Computed values

When the reaction O-SiH2(NEt2)* + H2O → O-SiH(NEt2)(OH)* + H2 (co-reactant's ligand exchange; following O-H* + SiH2(NEt2)2 → O-SiH2(NEt2)* + HNEt2; the grafted Si is bonded to one O of the surface) on α-cristobalite SiO2(101) with 4.9 single silanols per nm² (1.63 nm² cell) is calculated with HSE06-D3(BJ)//r2SCAN+rVV10 with a ωB97M-V cluster correction (remark: not checked against measurements), the energy of adsorption of the unreacted species (exothermic taken as negative) is -0.72 eV, the ΔE from infinitely separated reactants to infinitely separated products is -1.06 eV and the ΔE (separated reactants → adsorbed products, before desorption) is -0.65 eV.